First-principles data

Ti3Co5 (Cmmm), Mo substituting for Ti (8-fold site), 1 in 12 | PET-OMat-S (machine-learned potential) | substitution energy 1.30 eV
tetragonal MnCo$_4$Ge$_6$ (I$\bar{4}$2m, tetragonal), $\mathrm{Sn_{Ge}}$ (4-fold site), 1 in 18 | DFT (PBEsol) | substitution energy 0.70 eV
tetragonal W$_2$B (I4/mcm, tetragonal), $\mathrm{Ni_{W}}$, 1 in 16 | hybrid DFT (HSE06) | substitution energy 0.68 eV
rhombohedral Lu$_3$Pd$_4$ (R$\bar{3}$, rhombohedral), $\mathrm{Au_{Pd}}$ (site 2 of 3), 1 in 16 | DFT (r2SCAN) | substitution energy 0.26 eV
rhombohedral Zr$_4$SnS$_8$ (R$\bar{3}$m, rhombohedral), $\mathrm{Ta_{Zr}}$ (site 1 of 2), 1 in 8 | rev-vdW-DF2 (remark: doubtful: it includes the strain energy of another functional's geometry) | substitution energy 2.03 eV
monoclinic In$_3$Ga$_3$AlAs$_7$ (Cm, monoclinic), $\mathrm{Zn_{Ga}}$ (site 2 of 3), 1 in 9 | PET-OMat-S (machine-learned potential) | substitution energy 0.34 eV
trigonal Zr$_3$Ti$_3$NiSb$_2$ (P31m, trigonal), $\mathrm{Ag_{Ti}}$, 1 in 9 | DFT (LDA) (remark: doubtful: it includes the strain energy of another functional's geometry) | substitution energy 0.43 eV
CsCl-type PdAl, $\mathrm{Sn_{Pd}}$, 1 in 16 | DFT (r2SCAN) (remark: doubtful) | substitution energy 3.18 eV
VSi2 (P3212), Zn substituting for Si, 1 in 18 | BEEF-vdW | substitution energy 1.09 eV
trigonal Ba$_3$CaFe$_2$O$_9$ (P$\bar{3}$m1, trigonal), $\mathrm{In_{Fe}}$, 1 in 4 | BLYP (remark: doubtful: it includes the strain energy of another functional's geometry) | substitution energy 1.98 eV
CaMo2Ge2C (P4/mmm), N substituting for C, 1 in 4 | BEEF-vdW (remark: doubtful: it includes the strain energy of another functional's geometry) | substitution energy -0.89 eV
orthorhombic Ag$_2$O$_3$ (Fdd2, orthorhombic), $\mathrm{Hf_{Ag}}$, 1 in 12 | DFT (r2SCAN) (remark: doubtful) | substitution energy -10.17 eV
hexagonal Au$_2$Zn$_3$Sn$_2$ (P6$_3$/mmc, hexagonal), $\mathrm{Cu_{Au}}$ (11-fold site), 1 in 12 | PET-OMAD-S (machine-learned potential) | substitution energy 0.36 eV
tetragonal Sc$_2$AuAg$_3$ (P4mm, tetragonal), $\mathrm{Zr_{Sc}}$ (next to 9 Ag and 1 Au), 1 in 8 | hybrid DFT (HSE06) | substitution energy 0.79 eV
trigonal BaZnOS (P3m1, trigonal), $\mathrm{Cl_{O}}$, 1 in 9 | hybrid DFT (HSE06) (remark: doubtful: it includes the strain energy of another functional's geometry) | substitution energy 2.98 eV
tetragonal Rh$_2$Pd (I4/mmm, tetragonal), $\mathrm{Ni_{Rh}}$, 1 in 18 | AM05 (remark: doubtful: it includes the strain energy of another functional's geometry) | substitution energy 0.22 eV
Mg2SiO4 (P-3m1), Ga substituting for Mg (site 1 of 2), 1 in 12 | GAM | substitution energy 3.35 eV
trigonal YPt$_6$B$_2$ (P$\bar{3}$1m, trigonal), $\mathrm{C_{B}}$, 1 in 6 | DFT (r2SCAN) | substitution energy 2.47 eV
monoclinic AlNbO$_4$ (C2/m, monoclinic), $\mathrm{Hf_{Al}}$, 1 in 6 | hybrid DFT (HSE06) | substitution energy 0.12 eV
monoclinic Pd$_5$Sn (C2/m, monoclinic), $\mathrm{In_{Pd}}$ (site 3 of 3), 1 in 30 | SOGGA | substitution energy -0.53 eV
monoclinic Na$_2$ZrSe$_3$ (C2/m, monoclinic), $\mathrm{Ca_{Na}}$ (site 1 of 3), 1 in 12 | DFT (PBEsol) (remark: doubtful) | substitution energy -1.26 eV
Ba2ZnBi2 (C2/c), Sn substituting for Bi, 1 in 12 | DFT (LDA) (remark: doubtful: it includes the strain energy of another functional's geometry) | substitution energy 0.70 eV
monoclinic Ga$_6$AlP$_3$As$_4$ (Cm, monoclinic), $\mathrm{Pb_{Ga}}$ (site 3 of 6), 1 in 18 | r²SCAN+rVV10 | substitution energy 2.19 eV
orthorhombic MgZnSiO$_4$ (Pmc2$_1$, orthorhombic), $\mathrm{Cu_{Mg}}$, 1 in 4 | DFT (r2SCAN) | substitution energy 4.89 eV